Computed values

1. V2RuIr [Amm2]: r2SCAN maximum spin moment within an atomic sphere 0.76 μB
2. C3H6N2O4 [P21/c, no. 14]: r²SCAN+rVV10 Pugh's ratio B/G 1.94, longitudinal wave speed cL 3.83 km/s, vt 2.12 km/s, average acoustic velocity 2.36 km/s, TD 342 K, κL,min 1.1 W/m·K
3. AmHg2Cd [Fm-3m]: r2SCAN density of states at the Fermi level 0.50 per eV per atom
4. Rb5CuO2Te [P4/mmm]: r²SCAN+rVV10 average Bader volume of Rb 29.3 Å³, average Bader volume of Cu 28.7 Å³, average Bader volume of O 17.8 Å³, average Bader volume of Te 61.7 Å³
5. Sc11Nb3O24 [P1]: r2SCAN energy separation ΔE to the next valence band 0.02 eV
6. Ga1 O8 Ru1 Sr4 [Cmmm, no. 65]: r2SCAN Pugh's ratio B/G 1.81, longitudinal wave speed cL 6.30 km/s, vt 3.56 km/s, average acoustic velocity 3.95 km/s, TD 493 K, κL,min 1.3 W/m·K
7. Ca1 Li2 S4 Zr1 [P2/m, no. 10]: r2SCAN atomic volume 19.4 Å3/atom
8. Mg2 Ni1 Pt1 [Fm-3m, no. 225]: r2SCAN density of states at the Fermi level 0.34 per eV per atom
9. As2 Bi1 S3 Y6 [C2/m, no. 12]: r2SCAN abs. cross section per particle volume (small sphere in water, 400–700 nm) 12 μm²/μm³, abs. cross section per particle volume (small sphere in water, 700–1350 nm) 20 μm²/μm³
10. F1 Li1 Ni6 O6 [I4/mmm, no. 139]: r²SCAN+U atomic volume 9.1 Å3/atom
11. Ag1 Cl5 Pu1 Rb1 [C2/c, no. 15]: r²SCAN+U distance to the convex hull 45 meV atom⁻¹, calculated density 3.87 g/cm3
12. F6 Mn1 V1 [P-1, no. 2]: r²SCAN+U V NQCC (absolute value) 13.7 MHz, highest V NQR frequency 2.92 MHz